Calculated properties

## reaction Ni(tmeda)Cl* → Ni(tmeda)* + Cl* on Ni/Si-terminated NiSi(111), tmeda: tetramethylethylenediamine
harmonic transition-state theory on r2SCAN+rVV10//rev-vdW-DF2 results
remark: the same calculation in rev-vdW-DF2 missed its lab check on barriers; no saddle, as the path falls straight to the products
log10 of the forward rate constant in s⁻¹ (200 °C): 12.3
log10 of the forward rate constant in s⁻¹ (300 °C): 12.4
log10 of the forward rate constant in s⁻¹ (400 °C): 12.4
log10 of the backward rate constant in s⁻¹ (300 °C, per site at unit coverages): 4.6

## a-InGaZnO4 model prepared by cooling at 3 K/ps, O atom (bonded to 2 In and 2 Ga; to 2 In and 1 Ga without the defect; 3.45 Å from the defect) at an O vacancy (charge +2; the missing O was bonded to 2 Ga and 1 Zn; nearest metals Ga at 1.9 Å, Ga at 2.0 Å, Zn at 2.7 Å, Zn at 2.8 Å and Zn at 3.2 Å)
LAK on r2SCAN geometries results
remark: such values missed their lab check; a learned potential made the glass
quadrupole coupling C_Q of ¹⁷O: -2.26 MHz

## the reaction HCOOH* + Cl* → HCOO* + HCl* on Ru(0001)
r2SCAN+rVV10//rev-vdW-DF2 results
remark: not checked against measurements
reaction energy (each species adsorbed separately): 0.95 eV

## fluorite-type PtAl2 (Fm-3m)
RPBE + Boltzmann transport results
remark: the same calculation in r2SCAN missed its lab check
electron mean free path at 295 K, as ρλ over the phonon-limited resistivity: 11.6 nm
current-weighted electron mean free path at 295 K: 12.9 nm

## bare NiAl(110), surface Ni atom (bonded to 6 Al and 4 Ni, and to Sn of the adsorbate; 0.2 Å below the adsorbate-free surface's top heavy atom) beside intact adsorbed SnCl4, coverage 1.08 per nm²
RPBE ΔSCF on r2SCAN+rVV10 geometries results
remark: its lab check passed, but had no case like this; partly dissociated, with a bond stretched by over 18%; at best metastable, as a reacted form is lower
core-level Ni 2p3/2 binding energy (from the Fermi level, calibrated to one measured line): 853.01 eV
core-level Ni 2p3/2 binding-energy shift (relative to the substrate's own line): 0.14 eV

## step in which adsorbed Al(CH3)3Cl and adsorbed Ir(CO)3 react to give adsorbed Ir(CH3)(CO)3 and adsorbed Al(CH3)2Cl on Al/Ir-terminated IrAl(110)
optB88-vdW//rev-vdW-DF2 results
remark: this method puts whole depositions too far uphill
reaction energy (each species adsorbed separately): -0.85 eV

## reaction GeCl2I2(g) + e⁻ → GeClI2⁺(g) + Cl⁻(g) + e⁻
PBE0-D3(BJ)//ωB97X-D3(BJ) results
remark: not checked against measurements
thermochemical threshold energy at 0 K: 7.87 eV

## sapphire (Al2O3), nitrogen diffusing interstitially, path: the lowest for long-range travel, charge +3
r²SCAN results
remark: depends on the cell's size; a rival form or path lies close; not checked against measurements
migration barrier at a hydrostatic volume change of -1.5%: 3.064 eV
migration barrier at a hydrostatic volume change of +1.5%: 2.823 eV
migration barrier at +2% biaxial strain in the (001) plane: 2.205 eV
migration barrier at -1% strain under uniaxial stress along [100] in the most favourable orientation: 2.972 eV
migration barrier at +1% strain under uniaxial stress along [100] in the most favourable orientation: 2.755 eV

## step in which adsorbed Al(C2H5)3Cl and adsorbed ScCl2 react to give adsorbed Al(C2H5)2Cl and adsorbed Sc(C2H5)Cl2 on Al/Sc-terminated Al3Sc(111)
rev-vdW-DF2 results
remark: this method missed its lab check; the saddle is only one stage's, and another may be higher; DFT didn't follow the whole path
activation barrier from the separately adsorbed reactants: 0.22 eV

## hydroxylated monoclinic HfO2(-111) surface (2.3 terminal OH/nm², 2.3 bridging OH/nm²), F atom (bonded to C, and to Hf of the surface) of intact adsorbed hexafluoroacetylacetone (enol), coverage = 0.76/nm2
PBEsol ΔSCF on r2SCAN+rVV10 geometries results
remark: not checked against measurements; at best metastable, as a reacted form is lower; a bond of the surface opens
core-level F 1s binding-energy shift (relative to F bonded to C in gaseous Hhfac, 1.35 Å from its heavy neighbour): -1.46 eV

## the Σ17 (530)[001] symmetric tilt grain boundary in fcc Rh
r2SCAN + Landauer transport results
remark: this method missed its lab check; may not be converged
specific resistance: 0.351 fΩ m²
mean electron reflection probability: 45.2 %
Landauer conductance per area: 1.289 ×10¹⁵ S/m²

## Cu on Ru's site in amorphous Ru50Zr50, mean over sites
RPBE on r2SCAN geometries results
remark: not checked against measurements; a learned potential made the glass
substitution energy (against bulk Cu and bulk Ru): 0.24 eV